Calculated properties

Task: estimate the r2SCAN result for B on Ga's site next to B on Ga's site in wurtzite GaN (P63mc).
Answer: binding energy of the complex (> 0 is attractive) for B_{Ga}⁰ + B_{Ga}⁺ ⇌ (B_{Ga}–B_{Ga})⁺ 0.57 eV and binding energy of the complex (> 0 is attractive) for B_{Ga}⁰ + B_{Ga}⁰ ⇌ (B_{Ga}–B_{Ga})⁰ -0.24 eV

Q: What does HSE06 give for a nearest-neighbor Sr_{Zr}–Ga_{Zr} pair in monoclinic zirconia (remark: the host may rearrange around Ga_Zr–Sr_Zr(0); the host may rearrange around Ga_Zr(+2); the host may rearrange around Sr_Zr(+2))?
A: The binding energy of the complex (> 0 is attractive) for Fermi level at the host's own trapped hole's level is 0.53 eV.

Task: estimate the HSE06 result for a nearest-neighbor Nb_{Hf}–N_{O} pair in monoclinic hafnium oxide.
Answer: binding energy of the complex (> 0 is attractive) for N_{O}⁴⁺ + Nb_{Hf}⁺ ⇌ (N_{O}–Nb_{Hf})⁵⁺ -0.80 eV, binding energy of the complex (> 0 is attractive) for N_{O}²⁺ + Nb_{Hf}⁺ ⇌ (N_{O}–Nb_{Hf})³⁺ -0.40 eV, binding energy of the complex (> 0 is attractive) for N_{O}⁻ + Nb_{Hf}⁺ ⇌ (N_{O}–Nb_{Hf})⁰ 0.71 eV, binding energy of the complex (> 0 is attractive) for N_{O}⁻ + Nb_{Hf}⁰ ⇌ (N_{O}–Nb_{Hf})⁻ 0.14 eV and binding energy of the complex (> 0 is attractive) for N_{O}⁻ + Nb_{Hf}⁻ ⇌ (N_{O}–Nb_{Hf})²⁻ -0.23 eV

Q: What does HSE06 give for a nearest-neighbor Ta_{Hf}–La_{Zr} pair in HfZrO₄ (HZO) (Pc, no. 7) (chemically ordered alloy)?
A: The binding energy of the complex (> 0 is attractive) for La_{Zr}⁰ + Ta_{Hf}⁺ ⇌ (La_{Zr}–Ta_{Hf})⁺ is 0.15 eV, the binding energy of the complex (> 0 is attractive) for La_{Zr}⁻ + Ta_{Hf}⁺ ⇌ (La_{Zr}–Ta_{Hf})⁰ is 0.32 eV and the binding energy of the complex (> 0 is attractive) for La_{Zr}⁻ + Ta_{Hf}⁰ ⇌ (La_{Zr}–Ta_{Hf})⁻ is 0.18 eV.

Task: estimate the PBE0 result for a nearest-neighbor Oᵢ–Ge_{Al} pair in corundum (alumina).
Answer: binding energy of the complex (> 0 is attractive) for Ge_{Al}⁺ + Oᵢ⁺ ⇌ (Ge_{Al}–Oᵢ)²⁺ -0.36 eV, binding energy of the complex (> 0 is attractive) for Ge_{Al}⁺ + Oᵢ⁰ ⇌ (Ge_{Al}–Oᵢ)⁺ -0.15 eV, binding energy of the complex (> 0 is attractive) for Ge_{Al}⁺ + Oᵢ²⁻ ⇌ (Ge_{Al}–Oᵢ)⁻ 0.92 eV and binding energy of the complex (> 0 is attractive) for Ge_{Al}⁻ + Oᵢ²⁻ ⇌ (Ge_{Al}–Oᵢ)³⁻ 0.07 eV

Q: What does HSE06 give for a nearest-neighbor C_{O}–C_{O} pair in low quartz (silica) (remark: C_O–C_O(-2) has rearranged away from the named sites)?
A: The binding energy of the complex (> 0 is attractive) for C_{O}⁻ + C_{O}⁻ ⇌ (C_{O}–C_{O})²⁻ is 1.76 eV.

Task: estimate the HSE06 result for a nearest-neighbor Al_{Y}–Al_{Y} pair in cubic yttrium oxide (remark: the host may rearrange around Al_Y–Al_Y(+2)).
Answer: binding energy of the complex (> 0 is attractive) for Fermi level at the host's own trapped hole's level -0.31 eV

Task: estimate the PBE0 result for P on Si's site next to a vacancy of Hf in HfSiO4 (I41/amd) (remark: P_Si–v_Hf(-5) may not be converged; P_Si–v_Hf can rearrange into a lower defect; v_Hf(-4) may not be converged).
Answer: binding energy of the complex (> 0 is attractive) for P_{Si}⁻ + Vac_{Hf}⁴⁻ ⇌ (P_{Si}–Vac_{Hf})⁵⁻ 0.08 eV

Q: What does HSE06 give for a nearest-neighbor Sn_{Si}–Pt_{Si} pair in diamond cubic silicon?
A: The binding energy of the complex (> 0 is attractive) for Pt_{Si}²⁺ + Sn_{Si}⁰ ⇌ (Pt_{Si}–Sn_{Si})²⁺ is 0.24 eV, the binding energy of the complex (> 0 is attractive) for Pt_{Si}⁺ + Sn_{Si}⁰ ⇌ (Pt_{Si}–Sn_{Si})⁺ is 0.23 eV, the binding energy of the complex (> 0 is attractive) for Pt_{Si}⁰ + Sn_{Si}⁰ ⇌ (Pt_{Si}–Sn_{Si})⁰ is 0.25 eV and the binding energy of the complex (> 0 is attractive) for Pt_{Si}⁻ + Sn_{Si}⁰ ⇌ (Pt_{Si}–Sn_{Si})⁻ is 0.11 eV.

Task: estimate the r2SCAN result for a nearest-neighbor Oᵢ–Oᵢ pair in monoclinic gallium oxide (remark: O_i–O_i(-4) may not be converged).
Answer: binding energy of the complex (> 0 is attractive) for Oᵢ²⁻ + Oᵢ²⁻ ⇌ (Oᵢ–Oᵢ)⁴⁻ -0.07 eV

Q: What does HSE06 give for Al on In's site next to Mg on In's site in bixbyite In2O3 (Ia-3)?
A: The binding energy of the complex (> 0 is attractive) for E_F at midgap is -0.05 eV, the binding energy of the complex (> 0 is attractive) for E_F at the CBM is -0.05 eV and the binding energy of the complex (> 0 is attractive) for neutral defects is 0.14 eV.

Q: What does r2SCAN give for a nearest-neighbor C_{B}–Be_{B} pair in h-boron nitride?
A: The binding energy of the complex (> 0 is attractive) for Be_{B}⁻ + C_{B}⁺ ⇌ (Be_{B}–C_{B})⁰ is 1.42 eV and the binding energy of the complex (> 0 is attractive) for Be_{B}⁻ + C_{B}⁰ ⇌ (Be_{B}–C_{B})⁻ is 0.23 eV.